* monoclinic InGaZnO₄ (IGZO) in P2/m, no. 10, Pt_Ga center, Ga and Zn ordered in rows, charge 0, spin 1/2, about Cs symmetry: r2SCAN on HSE06 geometries integrated spin density summed over all Ga sites 0.00 electrons, integrated spin density summed over all In sites 0.00 electrons, integrated spin density summed over all O sites 0.38 electrons, integrated spin density summed over all Pt sites 0.57 electrons, integrated spin density summed over all Zn sites 0.04 electrons
* wurtzite GaN in P63mc, interstitial O, charge -1, spin 1/2, about Cs symmetry: hybrid DFT (HSE06) (remark: this charge is never the stable one) integrated spin density summed over all Ga sites -0.01 electrons, integrated spin density summed over all N sites 0.74 electrons, integrated spin density summed over all O sites 0.27 electrons
* c-silicon, (Ga_Si–Sn_Si) defect complex, charge 0, spin 1/2, about C3v symmetry: r2SCAN on HSE06 geometries (remark: probably depends on the cell's size) integrated spin density summed over all Ga sites 0.10 electrons, integrated spin density summed over all Si sites 0.74 electrons, integrated spin density summed over all Sn sites 0.15 electrons
* β-gallium oxide in C2/m, no. 12, N_O center, charge +2, spin 1/2, on the O site with 3 Ga at a mean 1.91 Å, about C1 symmetry: r2SCAN on HSE06 geometries integrated spin density summed over all Ga sites 0.00 electrons, integrated spin density summed over all N sites 0.68 electrons, integrated spin density summed over all O sites 0.31 electrons
* β-silicon nitride, Ga_Si center, charge 0, spin 1/2, about Cs symmetry: hybrid DFT (HSE06) integrated spin density summed over all Ga sites -0.01 electrons, integrated spin density summed over all N sites 1.01 electrons, integrated spin density summed over all Si sites 0.00 electrons